Simulation summary

At the HSE06 on r2SCAN geometries level, an O atom (bonded to 2 In, 1 Ga and 1 Zn; 2.83 Å from the defect) at an O vacancy (charge 0; the missing O was bonded to 2 In and 2 Ga; nearest metals Ga at 1.5 Å, Ga at 1.7 Å, In at 2.3 Å, In at 2.4 Å and Ga at 3.4 Å) in amorphous In-Ga-Zn-O (In:Ga:Zn = 4:1:1) (remark: such values missed their lab check; a learned potential made the glass; the structure isn't a minimum in HSE06) shows an electric quadrupole coupling constant C_Q of the O-17 nucleus of -1.90 MHz. At the LDA level, a 5-layer stack of WSe2 in AbA CaC AbA BaB AcA stacking (sites lettered from the bottom, anions in capitals) (remark: not checked against measurements) shows a unit-cell parameter frozen at the single-layer value of 3.252 Å, a potential step (top vacuum minus bottom vacuum) of -65.4 mV and an out-of-plane 2D polarisation (positive upwards) of -0.579 pC/m. At the transition-state theory on rev-vdW-DF2//r2SCAN+rVV10 (no better than guessing on published processes) level, the initial uptake of bis(ethylcyclopentadienyl)ruthenium after the inhibitor acetic acid (100 Pa; a layer with a one-molecule gap in each cell wherever it stays) on Ru(0001) (clean) vs. a-Al2O3 (7.2 OH nm⁻²) (gas-phase precursor at a pressure of 10 Pa) (remark: this method missed its lab check on sticking probabilities; first steps on ideal surfaces, not a film's selectivity; one patch of a glass that a learned potential made; the slab has a lower form; this approach missed its lab check on selectivity; uptake on Al2O3 is rough; uptake on Ru(0001) is rough) shows a log10 of the uptake selectivity for Ru(0001) over Al2O3 (ratio of rates) at 150 °C of 17.9, a log10 of the uptake selectivity for Ru(0001) over Al2O3 (ratio of rates) at 250 °C of 14.7 and a log10 of the uptake selectivity for Ru(0001) over Al2O3 (ratio of rates) at 350 °C of 12.5. According to HSE06, boron substituting for oxygen in ferroelectric lithium metatantalate (remark: an unsure finite-size correction; the host's gap is unsure) has a (3+/5+) level relative to the valence band maximum of 3.91 eV and a (3+/5+) level's depth below the conduction band minimum of 1.58 eV.